Crystal  Symmetry  Method  Result
Cu3HfTe4  P-43m  rev-vdW-DF2  formation energy per atom -0.31 eV atom⁻¹
ZrTi2N  P63/mmc  DFT (r2SCAN)  mean atomic volume 15.0 Å3/atom